Calculated properties

compound & symmetry & theory & result \\
\hline
MgIn2GeO6 & R3 & DFT-r2SCAN & density 6.33 g/cm^3; energy above the convex hull of competing phases 63 meV atom⁻¹; atomization energy per atom 4.78 eV atom⁻¹ \\
SnICl & P2$_1$/c & DFT-r2SCAN & ε$_∞$ 5.77 \\
2H-LiNbS2 & P63/mmc & DFT-r2SCAN & m$_e$* 0.60 m₀ \\
Ga$_3$Zr$_5$ & I4/mcm & DFT-PBE & heat of formation -0.5 eV atom⁻¹ \\